Computed values

formula; symmetry; theory; result
Hf3NiIr2GaAl2; Amm2; r²SCAN; states at Fermi level with spin-orbit coupling 0.23 per eV per atom
W4Cr; I4/m; r²SCAN; "interband ε2 (0.5 eV) 32; interband ε2 (0.75 eV) 30; interband ε2 (1 eV) 25; interband ε2 (1.25 eV) 22; interband ε2 (1.5 eV) 27; interband ε2 (2 eV) 29"
SbP4O12; P21; HSE; calculated band gap 1.26 eV
La2ZnHfO6; R-3; HSE; calculated band gap 5.96 eV
Ir4GeSi3; Pm; r²SCAN; mean interband ε2 from 800 to 2500 nm 8.4
BaGdFe2O5; Pmma; HSE; "sizes of the largest moments within atomic spheres (Gd) 6.91 μB; sizes of the largest moments within atomic spheres (Fe) 3.78 μB; sizes of the largest moments within atomic spheres (O) 0.14 μB"
Ga2TeSe2; Cc; r²SCAN+rVV10; "electron density of states mass 0.19 m_e; effective density of conduction states at 300 K 2.1e+18 per cm³; distance to the next conduction band 0.17 eV; hole mass 0.81 m_e; hole density of states mass 1.1 m_e; effective density of valence states at 300 K 3e+19 per cm³"
CsNaCoCl4; P21/m; r²SCAN+U+rVV10; "nearest neighbours (Co–Cl) 2.24 Å; nearest neighbours (Na–Cl) 2.71 Å; nearest neighbours (Cs–Cl) 3.29 Å"
Y3MgNi8; R3m; r²SCAN; "interband ε2 (3 eV) 12; interband ε2 (5 eV) 7.7"
BaAg2Si2; P4/nmm; r²SCAN; "field gradient Vzz (Ba) 2.74 ×10²¹ V/m²; field gradient's asymmetry (Ba) 0.00; quadrupole coupling size (Ba) 15.6 MHz; highest NQR line (Ba) 7.81 MHz"
Cd2VCl6; R-3; r²SCAN+U+rVV10; volume 23.7 Å³/atom
Cs2ClF; R-3m; HSE; calculated band gap 6.47 eV